First-principles data

bimolecular gas-phase abstraction step SiH3 + AlCl3 → SiH3Cl + AlCl2
functional: ωB97M-V//ωB97X-D3(BJ)
enthalpy change of the reaction at 298 K: 27.7 kJ/mol
free enthalpy of reaction Δ_rG at 100 °C and 1 bar: 23.9 kJ/mol
free enthalpy of reaction Δ_rG at 200 °C and 1 bar: 23.0 kJ/mol
free enthalpy of reaction Δ_rG at 300 °C and 1 bar: 22.2 kJ/mol
free enthalpy of reaction Δ_rG at 400 °C and 1 bar: 21.4 kJ/mol

gas-phase reaction Ru(EtCp)Me(CO)2 + SiH4 → Ru(EtCp)H(CO)2 + SiH3Me
functional: PBE0-D3(BJ)
remark: not checked against measurements
reaction enthalpy ΔH_r at T = 298 K: -70.8 kJ/mol
reaction entropy change at 298 K, 1 bar: 21 J/(mol K)

gas-phase reaction Se(NMe2)2 + H2O → Se(NMe2)(OH) + HNMe2
functional: ωB97M-V//PBE0-D3(BJ)
remark: not checked against measurements
reaction enthalpy ΔH_r at T = 298 K: 24.6 kJ/mol
ΔG_rxn at 298 K and 1 bar: 14 kJ/mol
ΔG_rxn at 500 K and 1 bar: 6 kJ/mol
ΔG_rxn at 700 K and 1 bar: -1 kJ/mol

gas-phase reaction Ru(cyclo[CHCHCHCHN])(EtCp) + Si(NH2)4 → Ru(NHSi(NH2)3)(EtCp) + cyclo[CHCHCHCHNH], second reactant: a molecular model of an amino group; surface modeled: silicon nitride
functional: ωB97M-V//ωB97X-D3(BJ)
remark: not checked against measurements; the new group bends back onto the metal, which a surface may not allow
enthalpy change of the reaction at 298 K: 110.6 kJ/mol
free enthalpy of reaction Δ_rG at 100 °C and 1 bar: 104.1 kJ/mol
free enthalpy of reaction Δ_rG at 200 °C and 1 bar: 103.2 kJ/mol
free enthalpy of reaction Δ_rG at 300 °C and 1 bar: 102.5 kJ/mol
free enthalpy of reaction Δ_rG at 400 °C and 1 bar: 102.0 kJ/mol